| crystal | space group | case | method | remark | highest-frequency Γ mode without LO–TO splitting [1/cm] |
|---|---|---|---|---|---|
| orthorhombic ordered In0.75Ga0.25P0.75As0.25 | Amm2 | biaxially strained by +1% in the (001) plane | DFT (PBEsol) | without LO-TO splitting | 326 |
| tetragonal BeCdGe2Bi4 | I-4 | - | SevenNet-0 (machine-learned potential) | without LO-TO splitting | 284 |
| rhombohedral ordered In0.2Al0.8As0.8Sb0.2 | R3m | - | DFT (r2SCAN) | without LO-TO splitting | 378 |
| monoclinic AuGeAs2 | C2/m | biaxially strained by -0.75% in the (010) plane | PET-OMat-S (machine-learned potential) | without LO-TO splitting | 223 |